Simulation summary

InAsSe$_{3}$ (Cmc2$_{1}$, No. 36), Se antisite on the As site (SeAs) | HSE06 (remark: further charges may be stable) | charge-state transition level (+/−) referenced to the VBM 0.62 eV | charge-state transition level (+/−) under the CBM 0.60 eV
ErBi$_{2}$O$_{4}$Cl (P4/mmm, No. 123), N atom occupying an O lattice site (NO) | r2SCAN with HSE06 band edges (remark: 4f levels left out) | charge-state transition level (3+/2+) referenced to the VBM 0.82 eV | charge-state transition level (3+/2+) under the CBM 1.63 eV | charge-state transition level (0/−) referenced to the VBM 1.42 eV | charge-state transition level (0/−) under the CBM 1.03 eV